compound, space group, case, method, remark, result
β-Si3N4, P63/m, P on Si's site next to a vacancy of Si, HSE06, P_Si–v_Si can rearrange into a lower defect; v_Si can rearrange into a lower defect, complex binding energy for EF = Ev + Eg/2 (isolated defects minus complex) 2.23 eV
orthorhombic Fe3N2, Pbcm, "(010) slab, terminated by a half layer of N, with Fe2N beneath", r2SCAN, -, direction-averaged surface stress (tensile positive) 1.1 N/m
Ag2GaAlSe4, I-4, "(110) surface, ending in Se over AgAl and, on the other side, ending in Se over AgGa", r²SCAN+rVV10, -, "γ_avg 0.51 J m⁻²; average of the principal surface stresses (mean of both faces, tension positive) 0.8 N/m"
tetragonal Ba4Sn3O10, I4/mmm, "(100) slab, Ba4Sn3O10-terminated, with Ba4Sn3O10 beneath", r2SCAN, -, ESS − EV (filled surface states) 0.54 eV; offset of the empty surface band minimum below the bulk CBM 0.46 eV; direction-averaged surface stress (tensile positive) 1.8 N/m
tetragonal InGaBi2, I-42d, "(001) slab, terminated by a half layer of Bi, with InGa beneath", r²SCAN+rVV10, -, surface energy γ 0.58 J m⁻²
cubic DyCu4Ag, F-43m, "(110) slab, DyCu2Ag-terminated, with 2 Cu beneath and, on the other side, terminated by 2 Cu, with DyCu2Ag beneath", r2SCAN, -, "γ_avg 1.65 J m⁻²; average of the principal surface stresses (mean of both faces, tension positive) 0.9 N/m"
orthorhombic Sc3P2, Pnma, "(001) slab, Sc-terminated, with Sc and P beneath and, on the other side, P-terminated, with Sc beneath", r2SCAN, -, "γ_avg 1.16 J m⁻²; average of the principal surface stresses (mean of both faces, tension positive) 0.9 N/m"
Fe0.75Mn0.25Pt, P4/mmm, chemically disordered alloy, r2SCAN, "One of its two starts of the spins gave no result, and may have been far lower, so its energies are only upper limits", mixing energy 40.0 meV atom⁻¹; symmetric Margules parameter W 0.426 eV per shared site; spin magnetisation per atom 1.90 μ_B/atom; theoretical density 14.66 g/cm3; departure of the cell volume from Vegard's law (positive if larger) 0.7 %
rhombohedral Ba4O3, R-3m, "(01-12) slab, Ba-terminated, with a half layer of O, Ba and O beneath", r²SCAN+rVV10, -, vacuum work function 2.58 eV
ZrTe0.481S1.519, P-3m1, random alloy, r²SCAN+rVV10, -, mixing energy 18.0 meV atom⁻¹; symmetric Margules parameter W 0.148 eV per shared site; theoretical density 4.36 g/cm3; departure of the cell volume from Vegard's law (positive if larger) 3.7 %
sapphire (Al2O3), -, H–H defect pair (H_i–H_i), HSE06, -, "complex binding energy for EF = Ev + Eg/2 (isolated defects minus complex) 0.32 eV; complex binding energy for n-type limit, EF = Ec (isolated defects minus complex) -0.25 eV; complex binding energy for neutral pair from neutral constituents (isolated defects minus complex) 4.20 eV"
Bi10Mo3O24, C2, "N on O's site, site 4c at 0.18 0.14 0.84", r²SCAN with HSE06 band edges, further charges may be stable, number of unpaired electrons in the +3 charge state 0.00; number of unpaired electrons in the +2 charge state 1; number of unpaired electrons in the -1 charge state 0.00
alpha-Ga4GeO8, -, "substitutional Mg impurity at the Ga site, lattice site 4i, frac. coords [0.24, 0, 0.64]", r²SCAN with HSE06 band edges, further charges may be stable, number of unpaired electrons in the 0 charge state 1; number of unpaired electrons in the -1 charge state 0.00
BeTe0.492Se0.508, F-43m, chemically disordered alloy, HSE06, -, calculated band gap in the presence of spin-orbit coupling 2.64 eV; calculated Eg bowing factor 0.96 eV
Ca2BiPtO6, P21/c, -, r2SCAN, -, total ms (with SOC) 0.93 μB per formula unit
rhombohedral HgGa4P4Se, R3m, "(11-20) slab, HgGa4P4Se-terminated, with HgGa4P4Se beneath, from the bulk band edges", r2SCAN, -, electron affinity χ 3.96 eV
rock-salt LaP, Fm-3m, "(111) surface, ending in half a plane of La over P", r²SCAN+rVV10, -, surface energy γ 1.71 J m⁻²
hexagonal ZrRhSn, P-62c, dilute solid solution of aluminum, r2SCAN, it replaces Sn, ΔH_sol at saturation 0.19 eV; volume change -5.0 Å³ per solute atom
monoclinic HfZrO4, Pc, "H–vacancy defect pair (H_i–Va_Hf), ordered alloy structure", r2SCAN, -, metastable E(-/2-) - E_VBM 0.94 eV; metastable E(2-/3-) - E_VBM 0.64 eV
hexagonal CuSCN, P6_3mc, N self-interstitial, r²SCAN with HSE06 band edges, -, number of unpaired electrons in the 0 charge state 1; number of unpaired electrons in the -1 charge state 0.00; number of unpaired electrons in the -2 charge state 1; number of unpaired electrons in the -3 charge state 0.00
orthorhombic Bi2TiO5, Cmc2_1, "(110) slab, Bi-terminated, with O beneath, from the bulk band edges", HSE06, -, ionization potential (IP) 5.91 eV
monoclinic S2I2O11, P2_1/c, O self-interstitial, r²SCAN+rVV10 with HSE06 band edges, -, E(2+/+) - E_VBM 1.55 eV; E_CBM - E(2+/+) 2.78 eV; E(-/2-) - E_VBM 2.15 eV; E_CBM - E(-/2-) 2.18 eV
HgCd4S5, R3m, "(11-20) surface, ending in HgCd4S5 over HgCd4S5, from the bulk band edges", HSE06, -, electron affinity χ 4.87 eV
hexagonal Ta6O13(TeO3)2, P6_3/m, substitutional W impurity at the Ta site, DD-RSH-CAM, -, E(+/0) - E_VBM 3.30 eV; E_CBM - E(+/0) 1.98 eV; E(0/-) - E_VBM 4.11 eV; E_CBM - E(0/-) 1.17 eV
HfN0.233C0.767, Fm-3m, chemically disordered alloy, r2SCAN, -, atomic volume 12.3 Å^3/atom
reidite (ZrSiO4), I4_1/a, "(001) slab, terminated by 2 O, with ZrSi beneath, from the bulk band edges", HSE06, -, ionization potential (IP) 8.73 eV
orthorhombic SrV3O7, Pmmn, "(011) slab, terminated by 2 O, with Sr beneath", r²SCAN+U, -, ESS − EV (filled surface states) 0.33 eV; offset of the empty surface band minimum below the bulk CBM 0.34 eV; direction-averaged surface stress (tensile positive) 1.1 N/m
orthorhombic InGaAlSb3, Imm2, substitutional Mg impurity at the In site, DD-RSH-CAM, -, E(0/-) - E_VBM 0.02 eV; E_CBM - E(0/-) 1.02 eV
Sc0.75V0.25Ni2Sn, Fm-3m, chemically disordered alloy, r2SCAN, -, mixing energy -13.7 meV atom⁻¹; symmetric Margules parameter W -0.293 eV per shared site; spin magnetisation per atom 0.00 μ_B/atom; theoretical density 8.00 g/cm3; departure of the cell volume from Vegard's law (positive if larger) 0.2 %
orthorhombic Sr2Bi2O7, Imma, "(001) slab, terminated by a half layer of O, with a half layer of Sr2Bi2, a half layer of O and O beneath, from the bulk band edges", HSE06, -, ionization potential (IP) 7.17 eV
Cu3AsS4, I-42m, "interstitial As, in the growth that favours it most", r²SCAN with HSE06 band edges, further charges may be stable, defect formation energy at the valence band maximum (q = +1) 2.67 eV
monoclinic ZrO2, P21/c, Mg on Zr's site next to N on O's site, HSE06, -, metastable E(2-/3-) - E_VBM 2.36 eV; metastable E_CBM - E(2-/3-) 2.85 eV